Compound; Space group; Functional; Magnetic moment [μB per atom]
F9Sr4; I4/mmm; r2SCAN meta-GGA; 0.08
HfMg2Ni9; R-3m; r2SCAN meta-GGA; 0.23
Al2Cu2Sr3; Pbcm; r2SCAN meta-GGA; 0.04
BaGeO6Ru; P312; r2SCAN meta-GGA; 0.00
NiPd3Cu4; P4/mmm; r2SCAN meta-GGA; 0.08
Np2Sb; P6_3/mmc; r2SCAN meta-GGA; 0.00
Na2NpO3; C2/m; r2SCAN meta-GGA; 0.00
Zr3Fe8Ga; R3m; r2SCAN meta-GGA; 1.27
Y2Co2B2CN; P4mm; r2SCAN meta-GGA; 0.00
G-phase Co16Si7Ta6; -; r2SCAN meta-GGA; 0.00
Al7HfMn5; Imm2; r2SCAN meta-GGA; 0.00
Ag3Br2F6Fe; C2; r²SCAN+U; 0.25
AsBaFe2N2; P2_1/m; r2SCAN meta-GGA; 0.00
Ti3Rh4Si; Pmma; r2SCAN meta-GGA; 0.00
BiMnO6Sn; Pc; r²SCAN+U; 0.00
Ba2Li3Se6U; C2/m; r²SCAN+rVV10; 0.00
RhSbY4; P2_1/m; r2SCAN meta-GGA; 0.00
O6PSc; P2_1/c; r2SCAN meta-GGA; 0.00
FeO6PoY; P-31c; r²SCAN+U; 0.00
iron metagermanate; C2/c; r²SCAN+U; 0.00
NiSc3Te2Zr3; P-62m; r2SCAN meta-GGA; 0.00
Ba2CaO6Rh; Fm-3m; r2SCAN meta-GGA; 0.00
O8P2PuRb2; P-3; r²SCAN+U; 0.31
CoRb2S4V; Fddd; r²SCAN+rVV10; 0.00
Co3P2Yb; Pmmn; r2SCAN meta-GGA; 0.11
B2CsF8; C2/m; r2SCAN meta-GGA; 0.09
MnAuSb; F-43m; r2SCAN meta-GGA; 1.26
Co3Ga2Zr; P-3m1; r2SCAN meta-GGA; 0.00
C2Ga2MnTi3; P3m1; r2SCAN meta-GGA; 0.00
Y8RuAg2; C2/m; r2SCAN meta-GGA; 0.04
LiCe2Br8; C2/m; r²SCAN+rVV10; 0.00
Sr5Ga2Sn; I4/mcm; r2SCAN meta-GGA; 0.17